| Formula | Case | Theory | Remark | E$_{seg}$ relative to a substitutional site in bulk Cu (negative if bound) [eV] |
|---|---|---|---|---|
| Ag solute atom at the [001] symmetric tilt Σ5 (310) grain boundary in face-centred cubic Cu | solute at the most compressed Cu site of the GB, 1 atom per 0.81 nm² | r²SCAN | this method missed its lab check | -0.11 |